First-principles data

Calculations on a substitutional selenium impurity in diamond (carbon) (charge +2) with GGA-PBEsol (remark: from a small supercell, whose images affect the defect strongly) yield a distance from Se to C (the 4 nearest C) of 1.78 Å and a stretching force constant between Se and C (the 4 nearest C) of 24.4 eV/Å².